Calculated properties

Ba2CdReO6 (space group Fm-3m), K substituting for Ba, 1 in 8; HSE06 hybrid DFT; net spin moment of the cell: 3 μB; largest spin moment on one atom: 0.600 μB
La2HfO5 (space group Cmcm), Zr substituting for La, 1 in 8; r2SCAN meta-GGA; net spin moment of the cell: 1 μB; largest spin moment on one atom: 0.045 μB
Sr$_{2}$SnO$_{4}$ (strontium orthostannate) (space group P4$_{2}$/ncm), ruthenium incorporated on the tin sublattice (Ru$_{\mathrm{Sn}}$), on 1 of 4 sublattice sites; r2SCAN meta-GGA; net spin moment of the cell: 2 μB
BaTa$_{2}$O$_{6}$ (barium metatantalate) (space group C2/m), tungsten incorporated on the tantalum sublattice (W$_{\mathrm{Ta}}$), on 1 of 12 sublattice sites; rev-vdW-DF2; net spin moment of the cell: 1 μB; largest spin moment on one atom: 0.748 μB
matlockite-type calcium hydride chloride, lutetium incorporated on the calcium sublattice (Lu$_{\mathrm{Ca}}$), on 1 of 8 sublattice sites; r2SCAN meta-GGA; net spin moment of the cell: 1 μB; largest spin moment on one atom: 0.164 μB
O4 Sn2 Ti1 (space group P4$_{2}$/mbc), arsenic incorporated on the oxygen sublattice (As$_{\mathrm{O}}$) (next to 1 Sn and 2 Ti), on 1 of 16 sublattice sites; DFT (PBEsol) (remark: doubtful); net spin moment of the cell: 0.273 μB; largest spin moment on one atom: 0.068 μB
lanarkite-type dilead molybdate, hydrogen incorporated on the oxygen sublattice (H$_{\mathrm{O}}$) (site 3 of 4), on 1 of 20 sublattice sites; r²SCAN+rVV10; net spin moment of the cell: 1 μB
K2TeI4 (space group I4/mmm), Se substituting for I, 1 in 16; DFT-LDA; net spin moment of the cell: 1 μB; largest spin moment on one atom: 0.199 μB